{"compound": "reduced-density amorphous InGaZnO4 (ρ = 4.75 g cm⁻³)", "system": "O atom (bonded to 1 In, 1 Ga and 1 Zn; 3.75 Å from the defect) at interstitial H (charge -1; as H on metal; nearest metals Ga at 1.7 Å, Zn at 1.7 Å, Zn at 3.4 Å, In at 3.6 Å and Zn at 3.6 Å)", "method": "r²SCAN", "remark": "such values missed their lab check; a learned potential made the glass; usually not the lowest form at this charge", "C_Q(¹⁷O) [MHz]": 5.13, "asymmetry parameter of the nuclear quadrupole interaction": 0.85}